DFT results

formula; functional; remark; result; measured
ML SnSe supported on TaS2; r²SCAN+rVV10 with HSE06 band edges; this method failed a lab check: a barrier's change between two contacts, against spectra; "electron barrier 1.55 eV; hole barrier -0.00712 eV"; -
hexagonal GaN(10-10) covered by Ta2AlC(0001); r²SCAN+rVV10 with HSE06 band edges; this method failed a lab check: a barrier's change between two metals on one substrate; "electron barrier 1.04 eV; hole barrier 2.16 eV"; -
MgO(100) covered by Tm(0001); r²SCAN+rVV10 with HSE06 band edges; "this method failed a lab check: a barrier's change between two metals on one substrate; 4f levels left out"; "electron barrier 1.83 eV; hole barrier 4.86 eV"; -
Pm-3m HoRh(110) on F-43m GaSb(110); r²SCAN+rVV10 with HSE06 band edges; "this method failed a lab check: a barrier's change between two metals on one substrate; 4f levels left out"; "electron barrier 0.383 eV; hole barrier 0.231 eV"; -
interface between In(101) and LaScO3(001) (orthorhombic perovskite type); r²SCAN+rVV10 with HSE06 band edges; -; electron barrier 2.29 eV; -
PbF2(111) covered by Sb(0001); r²SCAN+rVV10 with HSE06 band edges; this method failed a lab check: a barrier's change between two metals on one substrate; "electron barrier 1.72 eV; hole barrier 3.71 eV"; -
Cmcm CaAg(001) on F-43m BAs(110); r²SCAN+rVV10 with HSE06 band edges; this method failed a lab check: a barrier's change between two metals on one substrate; "electron barrier 1.37 eV; hole barrier 0.381 eV"; -
IrGe/InGaAs2(110) interface; r²SCAN with HSE06 band edges; "this method failed a lab check: a barrier's change between two contacts on one III–V crystal; this method failed a lab check: a barrier's change between two nitrides or other such compounds on Si or Ge"; "electron barrier -0.134 eV; hole barrier 0.653 eV"; -
Cu/In2AsP(110) interface; r²SCAN with HSE06 band edges; "this method failed a lab check: a barrier's change between two contacts on one III–V crystal; this method failed a lab check: a barrier's change between two nitrides or other such compounds on Si or Ge"; "electron barrier -0.139 eV; hole barrier 0.890 eV"; -
TiN/Cd2SeTe(110) interface; r²SCAN with HSE06 band edges; "this method failed a lab check: a barrier's change between two contacts on one III–V crystal; this method failed a lab check: a barrier's change between two nitrides or other such compounds on Si or Ge"; "electron barrier -0.0927 eV; hole barrier 1.19 eV"; -
Cu3TaS4(100) covered by Al(100); r²SCAN+rVV10 with HSE06 band edges; this method failed a lab check: a barrier's change between two metals on one substrate; "electron barrier 0.923 eV; hole barrier 1.92 eV"; -
P63/mmc Ti2AlC(0001) on P63mc AlN(10-10), fit 4; r²SCAN+rVV10 with HSE06 band edges; this method failed a lab check: a barrier's change between two metals on one substrate; "electron barrier 2.44 eV; hole barrier 3.20 eV"; -
ML antimonene supported on ZrSiSe; r²SCAN+rVV10 with HSE06 band edges; this method failed a lab check: a barrier's change between two contacts, against spectra; "electron barrier 1.43 eV; hole barrier 0.0373 eV"; -
Ge(100) covered by YH2(110), fit 2; r²SCAN+rVV10 with HSE06 band edges; this method failed a lab check: a barrier's change between two metals on one substrate; "electron barrier 0.785 eV; hole barrier -0.114 eV"; -
ZnO(10-10) covered by TiSi(210); r²SCAN+rVV10 with HSE06 band edges; this method failed a lab check: a barrier's change between two metals on one substrate; "electron barrier 0.0196 eV; hole barrier 2.50 eV"; -
Fm-3m Al(111) on P-3m1 MgI2(0001); r²SCAN+rVV10 with HSE06 band edges; this method failed a lab check: a barrier's change between two metals on one substrate; "electron barrier 1.26 eV; hole barrier 2.88 eV"; -
interface between Co(0001) and HfSiO4(100) (zircon type); r²SCAN+rVV10 with HSE06 band edges; -; electron barrier 2.69 eV; -
KZnF3(110) covered by Fe(110), fit 2; r²SCAN+rVV10 with HSE06 band edges; this method failed a lab check: a barrier's change between two metals on one substrate; "electron barrier 2.21 eV; hole barrier 4.17 eV"; -
Ni3Si/SiGe(001) interface; r²SCAN with HSE06 band edges; -; "electron barrier 0.741 eV; hole barrier 0.293 eV"; -
Pt/GaP(001) interface; r²SCAN with HSE06 band edges; "this method failed a lab check: a barrier's change between two contacts on one III–V crystal; this method failed a lab check: a barrier's change between two nitrides or other such compounds on Si or Ge"; "electron barrier 1.29 eV; hole barrier 0.939 eV"; Pt on GaP: Schottky barrier for electrons = 1.45 eV (300 K), Schottky barrier for holes = 0.84 eV ((110) face, laterally homogeneous, image-force corrected, I/V)
Fm-3m TaC(100) on P42/mnm SnO2(100); r²SCAN+rVV10 with HSE06 band edges; this method failed a lab check: a barrier's change between two metals on one substrate; "electron barrier -0.524 eV; hole barrier 3.38 eV"; -
Fm-3m VN(100) on Fm-3m MgO(100), fit 2; r²SCAN+rVV10 with HSE06 band edges; this method failed a lab check: a barrier's change between two metals on one substrate; "electron barrier 3.43 eV; hole barrier 3.26 eV"; -
CaO(100) covered by ZrPtGe(100); r²SCAN+rVV10 with HSE06 band edges; this method failed a lab check: a barrier's change between two metals on one substrate; "electron barrier 0.723 eV; hole barrier 4.59 eV"; -
monolayer ZrSe3 on graphite; r²SCAN+rVV10 with HSE06 band edges; this method failed a lab check: a barrier's change between two contacts, against spectra; "electron barrier 0.381 eV; hole barrier 0.843 eV"; -